Relaxed structures from a DFT study of these cases:
- an O vacancy with 2 N in place of 2 O beside it near the interface of orthorhombic HfO2(100) on amorphous SiO2
- an O vacancy near the interface of orthorhombic HfO2(100) on amorphous SiO2

They can include metastable forms and reference structures, such as a clean host or a free molecule. Learned potentials proposed many of the starting structures, and made any amorphous part.

A periodic cell (Hf50N2O171Si37, charge +2), relaxed in r2SCAN:
260
Lattice="11.2608 0 0 0.0512 11.2991 0 0 0 25.829" pbc="T T T"
O 11.149 10.205 0.036
O 6.699 1.037 0.135
O 2.831 5.989 0.147
O 4.912 7.639 0.21
O 9.263 1.849 0.286
O 0.308 6.716 0.304
O 7.22 8.816 0.265
O 4.844 4.096 0.423
O 2.437 10.894 0.39
Hf 2.413 1.808 0.915
Hf 9.063 4.061 0.919
Hf 1.067 4.903 0.902
Hf 3.53 9.259 1.053
Hf 4.601 5.852 1.23
Hf 11.237 8.536 1.153
Hf 6.801 10.656 1.245
Hf 5.884 2.743 1.332
Hf 10.427 0.574 1.427
Hf 8.185 7.344 1.373
O 4.226 1.548 1.78
O 10.853 3.643 1.835
O 8.756 10.663 1.756
O 6.536 6.143 1.854
O 1.833 8.386 1.88
O 7.679 3.276 2.405
O 2.022 3.366 2.405
O 5.314 10.029 2.398
O 0.946 1.059 2.472
O 9.884 7.864 2.529
O 3.252 5.54 2.647
O 8.851 5.548 2.557
O 4.145 7.861 2.629
O 6.48 0.974 2.723
O 10.998 10.15 2.683
O 0.725 6.066 2.941
O 5.306 3.907 3.048
O 7.48 8.588 2.992
O 9.773 1.571 3.131
O 3.009 10.636 3.053
Hf 4.593 0.479 3.582
Hf 0.268 2.801 3.585
Hf 7.026 5.053 3.598
Hf 2.407 7.267 3.57
Hf 9.235 9.621 3.687
Hf 5.626 8.531 3.928
Hf 7.933 1.761 4
Hf 3.424 4.015 3.967
Hf 10.261 6.243 3.975
Hf 1.254 10.806 3.981
O 3.461 1.915 4.461
O 10.285 4.174 4.509
O 5.801 6.459 4.458
O 1.245 8.711 4.503
O 8.079 11.009 4.548
O 7.284 3.514 5.046
O 9.536 8.04 5.028
O 5.044 10.285 5.015
O 0.497 1.263 5.079
O 2.741 5.77 5.082
O 1.654 3.515 5.165
O 8.418 5.776 5.179
O 3.924 8.017 5.226
O 6.157 1.25 5.294
O 10.666 10.308 5.301
O 4.656 4.204 5.706
O 0.146 6.472 5.724
O 6.919 8.759 5.681
O 9.121 1.96 5.804
O 2.424 11.005 5.754
Hf 2.281 1.772 6.24
Hf 9.064 4.037 6.23
Hf 4.573 6.284 6.205
Hf 0.079 8.561 6.245
Hf 6.835 10.811 6.255
Hf 8.096 7.373 6.541
Hf 5.858 2.83 6.596
Hf 1.378 5.092 6.58
Hf 3.633 9.601 6.565
Hf 10.332 0.577 6.653
O 4.129 1.683 7.134
O 6.395 6.193 7.104
O 1.912 8.443 7.115
O 10.886 3.927 7.155
O 8.637 10.746 7.236
O 3.156 5.612 7.633
O 9.863 7.914 7.619
O 5.391 10.153 7.627
O 0.845 1.108 7.725
O 7.631 3.393 7.713
O 2.004 3.355 7.785
O 8.752 5.63 7.788
O 4.272 7.899 7.825
O 6.514 1.105 7.937
O 11.028 10.148 7.912
O 7.507 8.482 8.33
O 5.287 3.908 8.374
O 0.775 6.184 8.353
O 3.062 10.688 8.372
O 9.726 1.678 8.525
Hf 0.177 2.88 8.841
Hf 2.515 7.372 8.814
Hf 4.689 0.613 8.861
Hf 6.928 5.182 8.865
Hf 9.225 9.645 8.884
Hf 10.159 6.314 9.112
Hf 3.465 3.999 9.176
Hf 5.68 8.587 9.217
Hf 7.836 1.959 9.318
Hf 1.289 10.759 9.272
O 5.643 6.514 9.694
O 1.277 8.719 9.684
O 3.494 1.953 9.787
O 10.258 4.272 9.809
O 2.758 5.766 10.16
O 9.564 8.039 10.158
O 5.141 10.373 10.211
O 8.288 11.191 10.16
O 0.537 1.228 10.293
O 1.628 3.486 10.342
O 7.183 3.712 10.394
O 8.365 5.912 10.374
O 6.075 1.395 10.518
O 10.716 10.258 10.511
O 3.865 8.11 10.554
O 7.013 8.935 10.881
O 11.268 6.46 11.028
O 4.517 4.199 11.057
O 2.514 10.944 11.126
O 8.896 2.226 11.204
Hf 0.104 8.455 11.371
Hf 9.914 0.554 11.547
Hf 8.983 4.276 11.527
Hf 1.313 5.04 11.541
Hf 4.407 6.322 11.456
Hf 6.59 10.888 11.466
Hf 2.429 1.769 11.573
N 0.464 1.345 11.843
Hf 8.174 7.523 11.778
Hf 5.894 3.011 12.112
O 6.337 6.348 12.141
Hf 3.365 9.478 12.279
O 10.845 4.031 12.397
O 1.721 8.417 12.358
O 2.643 6.045 12.714
O 9.746 8.537 12.723
O 4.057 1.457 12.75
O 8.814 5.889 12.997
O 5.169 10.435 13.017
O 6.506 1.155 13.059
N 2.048 3.42 13.085
O 7.522 3.867 13.182
O 4.553 7.661 13.207
O 9.453 11.023 13.217
O 7.209 8.331 13.42
O 4.826 3.729 13.638
Si 6.076 7.226 13.56
Si 5.09 0.621 13.731
Si 0.485 3.745 13.735
Si 9.848 9.63 13.966
O 2.749 9.977 14.131
Si 7.856 5.19 14.161
O 0.658 5.329 14.221
Si 3.337 3.681 14.26
Si 2.113 6.121 14.311
O 0.138 9.456 14.361
O 11.054 2.628 14.607
O 6.552 6.078 14.629
O 3.119 5.11 15.049
O 1.945 7.55 14.961
Si 1.64 9.155 14.961
O 8.862 9.477 15.207
O 4.941 0.839 15.326
O 3.034 2.514 15.358
O 8.741 4.996 15.494
O 0.285 0.364 15.902
Si 11.015 1.865 16.031
Si 4.213 1.967 16.314
O 9.456 1.78 16.427
O 9.574 7.347 16.473
O 1.562 9.544 16.543
O 5.144 3.279 16.572
Si 9.083 8.879 16.694
Si 9.415 5.771 16.779
O 0.619 2.704 17.108
O 10.815 5.032 17.093
Si 0.421 10.548 17.092
O 7.547 3.179 17.42
O 10.274 9.761 17.353
O 7.681 8.986 17.509
O 3.726 1.456 17.781
Si 8.74 2.199 17.811
Si 6.077 3.644 17.843
Si 11.149 3.778 18.079
O 8.627 5.619 18.161
O 6.104 5.202 18.303
O 0.699 0.073 18.447
O 8.19 0.877 18.538
O 9.835 3.025 18.684
Si 7.012 8.847 18.996
O 5.602 2.706 19.068
Si 7.378 5.817 19.141
O 5.39 8.916 19.179
Si 4.261 1.835 19.296
O 0.821 4.215 19.292
O 7.368 7.372 19.529
O 1.244 6.814 19.626
Si 8.41 0.095 19.933
O 0.567 9.313 19.89
O 7.642 10.009 19.923
Si 0.292 10.888 19.929
O 4.651 0.484 20.068
O 10.002 11.108 20.18
O 3.314 2.662 20.341
Si 1.207 5.36 20.337
O 3.023 8.636 20.419
O 7.555 4.996 20.516
Si 1.482 8.162 20.495
Si 4.621 8.69 20.605
O 2.68 5.108 20.921
O 1.016 0.378 21.088
O 7.955 1.068 21.117
O 5.125 4.336 21.197
O 5.137 7.349 21.349
Si 3.607 3.892 21.395
O 0.197 5.421 21.612
Si 4.671 0.125 21.656
O 5.018 9.85 21.667
Si 6.604 4.591 21.76
O 0.924 7.904 22.003
O 3.269 0.419 22.349
Si 7.226 1.649 22.399
O 7.186 3.25 22.415
Si 1.695 0.622 22.515
O 5.757 0.993 22.477
Si 0.395 6.56 22.755
O 6.488 5.752 22.886
Si 5.436 6.982 22.893
O 3.396 3.637 22.992
O 1.396 2.099 23.115
O 10.3 6.675 23.624
O 1.235 10.853 23.641
O 8.085 1.297 23.743
O 4.063 6.652 23.665
O 6.14 8.211 23.713
O 1.57 6.213 23.8
Si 2.524 2.811 24.076
Si 2.771 6.93 24.622
O 3.324 1.709 24.936
O 2.605 8.456 25.144
Si 7.903 1.858 25.222
Si 10.116 6.381 25.216
Si 5.85 8.668 25.21
Si 1.139 11.04 25.222
O 1.873 3.542 25.44
O 10.617 4.725 25.477
O 7.412 3.362 25.588
O 5.179 10.088 25.614
O 0.586 1.208 25.762
O 8.579 5.84 25.79
O 9.624 7.938 25.805

A periodic cell (Hf50N2O171Si37, charge +2), relaxed in r2SCAN:
260
Lattice="11.2608 0 0 0.0512 11.2991 0 0 0 25.829" pbc="T T T"
O 9.633 7.935 -0.002
O 11.161 10.198 0.03
O 6.704 1.034 0.151
O 2.855 5.981 0.159
O 4.93 7.618 0.211
O 9.264 1.856 0.308
O 0.322 6.715 0.327
O 7.229 8.806 0.272
O 2.445 10.88 0.393
O 4.835 4.079 0.455
Hf 2.42 1.801 0.925
Hf 9.072 4.065 0.945
Hf 1.08 4.901 0.917
Hf 3.535 9.241 1.052
Hf 11.244 8.538 1.166
Hf 4.611 5.843 1.252
Hf 6.803 10.646 1.255
Hf 10.433 0.568 1.434
Hf 5.887 2.736 1.363
Hf 8.191 7.336 1.391
O 4.227 1.535 1.801
O 8.76 10.654 1.762
O 10.865 3.641 1.853
O 6.547 6.125 1.873
O 1.843 8.375 1.89
O 7.687 3.267 2.433
O 2.031 3.352 2.427
O 5.322 10.018 2.417
O 0.951 1.05 2.483
O 9.893 7.856 2.546
O 8.86 5.54 2.577
O 4.154 7.846 2.635
O 6.481 0.966 2.736
O 3.257 5.528 2.667
O 11.006 10.143 2.682
O 0.733 6.056 2.962
O 7.481 8.571 3.008
O 9.78 1.557 3.144
O 5.311 3.893 3.077
O 3.014 10.624 3.072
Hf 4.599 0.462 3.599
Hf 0.275 2.791 3.6
Hf 7.031 5.04 3.625
Hf 2.414 7.255 3.584
Hf 9.239 9.612 3.693
Hf 5.626 8.514 3.946
Hf 7.936 1.748 4.016
Hf 3.426 4.005 3.991
Hf 10.268 6.231 3.994
Hf 1.258 10.794 3.99
O 3.473 1.897 4.496
O 10.296 4.161 4.532
O 5.797 6.442 4.48
O 1.242 8.697 4.511
O 8.063 10.989 4.549
O 9.531 8.027 5.045
O 5.038 10.267 5.041
O 0.506 1.25 5.1
O 7.285 3.497 5.067
O 2.74 5.756 5.104
O 1.661 3.497 5.189
O 8.423 5.756 5.198
O 3.919 8.004 5.242
O 6.151 1.232 5.314
O 10.66 10.299 5.278
O 4.652 4.184 5.736
O 0.146 6.452 5.746
O 6.909 8.734 5.701
O 9.124 1.943 5.808
O 2.417 10.984 5.78
Hf 4.561 6.272 6.233
Hf 0.072 8.552 6.245
Hf 2.297 1.753 6.261
Hf 9.073 4.019 6.256
Hf 6.828 10.787 6.263
Hf 10.342 0.562 6.64
Hf 5.856 2.807 6.62
Hf 1.369 5.067 6.608
Hf 8.09 7.345 6.559
Hf 3.625 9.579 6.596
O 6.399 6.155 7.115
O 1.903 8.421 7.126
O 4.122 1.658 7.2
O 10.893 3.881 7.189
O 8.639 10.733 7.207
O 9.859 7.889 7.634
O 7.635 3.358 7.717
O 3.149 5.584 7.655
O 5.385 10.139 7.67
O 0.857 1.079 7.763
O 2.007 3.317 7.813
O 8.769 5.607 7.813
O 4.256 7.878 7.847
O 11.027 10.121 7.853
O 6.514 1.072 7.956
O 7.491 8.461 8.342
O 5.292 3.877 8.399
O 0.765 6.168 8.376
O 3.045 10.658 8.418
O 9.747 1.652 8.515
Hf 2.471 7.377 8.844
Hf 9.209 9.617 8.85
Hf 4.713 0.555 8.913
Hf 0.177 2.825 8.881
Hf 6.935 5.148 8.865
Hf 3.461 3.99 9.185
Hf 10.166 6.345 9.164
Hf 7.864 1.876 9.317
Hf 5.664 8.579 9.258
Hf 1.232 10.772 9.255
O 5.661 6.498 9.704
O 1.225 8.719 9.707
O 3.51 1.9 9.899
O 10.325 4.284 9.854
O 8.309 11.176 10.076
O 2.733 5.732 10.156
O 9.541 8.055 10.201
O 1.636 3.445 10.344
O 5.083 10.345 10.307
O 7.256 3.635 10.389
O 8.37 5.862 10.357
O 10.656 10.259 10.373
O 0.442 1.245 10.542
O 3.851 8.076 10.54
O 6.117 1.363 10.553
O 6.954 8.881 10.924
O 4.548 4.193 11.032
O 11.26 6.513 11.097
O 2.339 10.918 11.115
O 9.006 2.106 11.236
Hf 4.391 6.279 11.444
Hf 2.321 1.682 11.502
Hf 8.991 4.211 11.505
Hf 1.234 5.026 11.514
Hf 0.084 8.585 11.5
Hf 9.993 0.427 11.558
Hf 6.679 10.879 11.579
Hf 8.124 7.439 11.749
Hf 5.926 2.999 12.088
O 6.324 6.219 12.148
Hf 3.441 9.512 12.156
O 1.799 8.44 12.33
O 10.824 3.868 12.37
O 2.607 5.981 12.66
O 8.503 10.712 12.655
O 3.715 1.131 12.827
O 9.662 8.3 12.805
O 8.802 5.766 12.946
O 5.246 10.341 13.049
O 6.268 1.205 13.084
N 1.95 3.3 13.058
N 10.987 10.393 13.108
O 7.53 3.754 13.19
O 4.549 7.541 13.205
O 7.208 8.177 13.479
O 4.707 3.52 13.571
Si 6.061 7.087 13.576
Si 9.426 9.716 13.608
Si 0.431 3.708 13.739
Si 4.917 0.519 13.753
Si 7.869 5.095 14.138
O 0.617 5.313 14.122
O 2.93 9.949 14.074
Si 3.241 3.564 14.228
Si 2.091 6.082 14.244
O 0.25 9.628 14.272
O 6.53 5.917 14.627
O 10.972 2.648 14.661
Si 1.772 9.159 14.831
O 1.926 7.527 14.867
O 3.057 5.027 14.976
O 8.887 9.709 15.103
O 4.83 0.768 15.354
O 2.923 2.455 15.377
O 8.81 4.969 15.437
O 0.369 0.426 15.924
Si 11.001 1.879 16.091
Si 4.134 1.931 16.31
O 9.502 7.426 16.268
O 1.607 9.514 16.41
O 9.453 1.709 16.507
O 5.061 3.261 16.5
Si 9.092 8.979 16.549
Si 9.414 5.861 16.678
Si 0.5 10.522 17.019
O 0.56 2.781 17.148
O 10.825 5.171 17.074
O 10.33 9.764 17.248
O 7.487 3.23 17.28
O 7.703 9.081 17.404
Si 6.017 3.686 17.735
O 3.682 1.464 17.8
Si 8.668 2.286 17.797
O 8.576 5.724 18.027
Si 11.09 3.901 18.067
O 6.053 5.254 18.165
O 0.935 11.224 18.413
O 8.025 1.059 18.609
O 9.736 3.188 18.631
Si 7.026 8.926 18.899
O 5.559 2.798 19.002
Si 7.321 5.877 19.008
O 5.407 9.037 19.148
Si 4.256 1.885 19.284
O 0.763 4.309 19.288
O 7.309 7.428 19.404
O 1.295 6.885 19.662
O 7.733 10.033 19.835
Si 8.423 0.162 19.891
Si 0.329 10.906 19.886
O 10.052 11.297 19.911
O 0.468 9.32 20.038
O 4.712 0.56 20.064
O 3.296 2.682 20.341
Si 1.204 5.42 20.347
O 7.499 5.047 20.378
O 3.027 8.776 20.402
Si 1.508 8.225 20.55
Si 4.638 8.79 20.577
O 2.666 5.117 20.933
O 0.998 0.408 21.078
O 8.032 0.963 21.213
O 5.112 4.342 21.189
O 5.111 7.426 21.319
Si 3.596 3.903 21.402
Si 4.699 0.198 21.649
O 0.19 5.481 21.616
Si 6.614 4.627 21.666
O 5.073 9.926 21.654
O 1.042 7.912 22.078
O 3.275 0.452 22.316
O 7.264 3.293 22.282
Si 7.259 1.692 22.389
Si 1.698 0.639 22.501
O 5.761 1.095 22.472
O 6.511 5.798 22.786
Si 0.434 6.576 22.789
Si 5.439 7.012 22.849
O 3.398 3.641 23
O 1.395 2.11 23.119
O 4.082 6.644 23.642
O 1.257 10.865 23.635
O 10.336 6.701 23.652
O 6.14 8.22 23.706
O 8.082 1.377 23.759
O 1.591 6.166 23.833
Si 2.526 2.812 24.085
Si 2.802 6.908 24.624
O 3.322 1.702 24.939
O 2.629 8.437 25.143
Si 10.132 6.382 25.237
Si 5.861 8.655 25.212
Si 1.15 11.037 25.219
Si 7.9 1.877 25.252
O 1.88 3.537 25.456
O 10.627 4.725 25.498
O 7.404 3.375 25.631
O 5.189 10.074 25.626
O 0.594 1.201 25.771
O 8.591 5.839 25.804

A periodic cell (Hf50N2O171Si37, charge +1, net moment 1 μB), relaxed in r2SCAN:
260
Lattice="11.2608 0 0 0.0512 11.2991 0 0 0 25.829" pbc="T T T"
O 11.156 10.221 0.022
O 6.7 1.06 0.133
O 2.841 6.01 0.152
O 4.915 7.653 0.211
O 9.264 1.877 0.278
O 0.315 6.744 0.309
O 7.221 8.835 0.26
O 4.844 4.119 0.416
O 2.438 10.913 0.377
Hf 2.409 1.827 0.916
Hf 9.066 4.09 0.924
Hf 1.072 4.931 0.915
Hf 3.533 9.29 1.074
Hf 4.607 5.869 1.244
Hf 11.242 8.563 1.16
Hf 6.805 10.677 1.246
Hf 5.879 2.769 1.335
Hf 10.427 0.596 1.418
Hf 8.187 7.367 1.382
O 8.758 10.681 1.742
O 4.227 1.565 1.768
O 10.858 3.66 1.822
O 6.542 6.165 1.855
O 1.839 8.405 1.88
O 0.952 1.072 2.445
O 7.679 3.295 2.401
O 2.023 3.382 2.402
O 5.322 10.038 2.397
O 9.891 7.882 2.531
O 3.244 5.553 2.645
O 8.855 5.569 2.553
O 4.146 7.874 2.636
O 6.475 0.993 2.717
O 10.997 10.173 2.674
O 0.727 6.08 2.932
O 5.306 3.94 3.036
O 7.484 8.606 2.992
O 3.018 10.648 3.023
O 9.773 1.591 3.111
Hf 4.599 0.491 3.583
Hf 0.271 2.817 3.583
Hf 7.033 5.072 3.608
Hf 2.41 7.28 3.582
Hf 9.24 9.636 3.692
Hf 5.63 8.542 3.941
Hf 7.933 1.78 3.998
Hf 3.428 4.035 3.975
Hf 10.267 6.259 3.981
Hf 1.262 10.816 3.97
O 3.477 1.934 4.442
O 10.29 4.192 4.493
O 5.804 6.473 4.459
O 1.246 8.724 4.494
O 8.08 11.026 4.535
O 0.507 1.267 5.027
O 7.281 3.53 5.037
O 9.534 8.055 5.026
O 5.046 10.3 5.014
O 2.744 5.783 5.081
O 1.662 3.524 5.164
O 8.427 5.789 5.178
O 3.928 8.032 5.235
O 6.163 1.265 5.293
O 10.679 10.312 5.287
O 4.658 4.216 5.706
O 0.163 6.49 5.713
O 6.918 8.772 5.68
O 2.447 11.017 5.726
O 9.128 1.982 5.769
Hf 2.295 1.781 6.233
Hf 9.069 4.048 6.239
Hf 4.57 6.298 6.225
Hf 0.078 8.572 6.253
Hf 6.832 10.827 6.264
Hf 10.326 0.592 6.623
Hf 5.857 2.836 6.612
Hf 1.377 5.097 6.593
Hf 8.098 7.388 6.551
Hf 3.641 9.622 6.583
O 4.127 1.694 7.144
O 10.894 3.94 7.131
O 6.401 6.198 7.102
O 1.916 8.474 7.111
O 8.638 10.749 7.198
O 0.847 1.11 7.618
O 3.154 5.625 7.631
O 9.869 7.913 7.605
O 5.399 10.167 7.641
O 7.63 3.398 7.698
O 2.004 3.359 7.801
O 8.751 5.638 7.784
O 4.279 7.916 7.831
O 6.503 1.127 7.946
O 11.001 10.174 7.92
O 0.778 6.204 8.341
O 7.513 8.501 8.329
O 5.283 3.922 8.38
O 3.068 10.711 8.384
O 9.729 1.692 8.45
Hf 0.193 2.849 8.842
Hf 2.514 7.389 8.816
Hf 4.689 0.63 8.918
Hf 6.931 5.178 8.864
Hf 9.196 9.692 8.907
Hf 10.165 6.336 9.104
Hf 3.465 3.965 9.213
Hf 5.69 8.627 9.236
Hf 1.259 10.807 9.241
Hf 7.877 1.915 9.32
O 5.67 6.541 9.688
O 1.257 8.726 9.664
O 3.501 1.962 9.828
O 10.266 4.28 9.781
O 8.224 11.183 10.028
O 9.58 8.072 10.145
O 0.567 1.253 10.172
O 2.753 5.77 10.158
O 5.184 10.399 10.261
O 1.611 3.49 10.384
O 7.232 3.679 10.389
O 8.374 5.917 10.352
O 3.872 8.129 10.529
O 6.112 1.409 10.56
O 10.745 10.314 10.572
O 7.037 8.94 10.897
O 4.557 4.246 11.045
O 11.255 6.472 11.024
O 2.441 10.938 11.124
O 9.027 2.179 11.181
Hf 4.425 6.341 11.434
Hf 0.122 8.486 11.373
Hf 8.984 4.257 11.487
Hf 1.308 5.073 11.545
Hf 6.718 10.928 11.51
Hf 10.293 0.709 11.649
Hf 2.22 1.725 11.648
Hf 8.19 7.513 11.757
Hf 5.853 3.011 12.118
O 6.354 6.343 12.131
Hf 3.394 9.513 12.23
O 1.763 8.405 12.322
O 10.838 3.933 12.354
O 4.001 1.472 12.704
O 2.68 6.05 12.695
O 9.768 8.434 12.737
N 0.648 1.028 12.786
O 9.222 10.91 12.938
O 8.822 5.845 12.961
O 5.177 10.45 13.006
O 6.464 1.192 13.094
N 2.002 3.452 13.095
O 7.503 3.845 13.169
O 4.575 7.667 13.191
O 7.241 8.308 13.431
Si 6.092 7.219 13.547
O 4.771 3.744 13.646
Si 5.025 0.639 13.697
Si 0.446 3.791 13.728
Si 9.773 9.666 13.844
Si 7.855 5.173 14.126
O 0.61 5.42 14.059
O 2.755 9.998 14.075
O 0.096 9.592 14.218
Si 3.284 3.711 14.265
Si 2.082 6.177 14.253
O 6.553 6.058 14.612
O 10.987 2.813 14.727
Si 1.58 9.22 14.845
O 1.86 7.603 14.891
O 3.02 5.142 15.051
O 8.867 9.578 15.159
O 4.866 0.862 15.3
O 2.965 2.554 15.372
O 8.755 5.018 15.459
O 0.269 0.448 15.906
Si 10.988 1.936 16.08
Si 4.163 1.992 16.29
O 9.552 7.409 16.401
O 1.502 9.576 16.437
O 9.431 1.803 16.478
O 5.092 3.312 16.536
Si 9.069 8.947 16.632
Si 9.399 5.833 16.727
Si 0.409 10.588 17.046
O 10.796 5.102 17.09
O 0.575 2.741 17.196
O 10.253 9.817 17.326
O 7.501 3.261 17.364
O 7.664 9.037 17.455
O 3.704 1.49 17.773
Si 8.678 2.287 17.816
Si 6.026 3.709 17.792
Si 11.095 3.858 18.103
O 8.581 5.703 18.093
O 6.052 5.271 18.245
O 0.774 0.036 18.423
O 8.069 1.003 18.565
O 9.755 3.137 18.694
Si 7 8.906 18.947
O 5.566 2.789 19.035
Si 7.335 5.877 19.078
O 5.38 8.999 19.162
Si 4.245 1.891 19.275
O 0.768 4.301 19.312
O 7.324 7.426 19.486
O 1.268 6.889 19.652
Si 8.388 0.16 19.903
O 7.671 10.046 19.871
Si 0.29 10.934 19.9
O 0.494 9.35 19.965
O 10.003 11.244 20.045
O 4.669 0.553 20.055
O 3.291 2.703 20.329
O 7.517 5.044 20.446
Si 1.198 5.43 20.352
O 3.01 8.76 20.417
Si 1.483 8.236 20.527
Si 4.616 8.777 20.594
O 2.669 5.144 20.924
O 0.984 0.431 21.076
O 7.954 1.042 21.159
O 5.109 4.363 21.192
O 5.101 7.422 21.337
Si 3.59 3.923 21.393
Si 4.67 0.198 21.643
O 0.189 5.493 21.622
Si 6.598 4.639 21.713
O 5.049 9.927 21.653
O 0.974 7.951 22.046
O 3.251 0.455 22.312
Si 7.219 1.704 22.396
O 7.218 3.306 22.354
Si 1.678 0.661 22.501
O 5.727 1.095 22.472
O 6.491 5.811 22.827
Si 0.411 6.61 22.781
Si 5.425 7.029 22.873
O 3.383 3.662 22.987
O 1.382 2.136 23.106
O 10.311 6.728 23.637
O 1.233 10.884 23.625
O 8.067 1.355 23.741
O 4.065 6.671 23.655
O 6.126 8.249 23.707
O 1.58 6.227 23.816
Si 2.512 2.837 24.078
Si 2.784 6.953 24.632
O 3.311 1.725 24.92
O 2.616 8.48 25.142
Si 7.898 1.893 25.229
Si 10.121 6.411 25.227
Si 5.846 8.688 25.215
Si 1.142 11.061 25.211
O 1.872 3.567 25.442
O 10.621 4.758 25.478
O 7.408 3.395 25.592
O 5.179 10.11 25.617
O 0.585 1.228 25.743
O 8.581 5.867 25.787
O 9.626 7.965 25.815
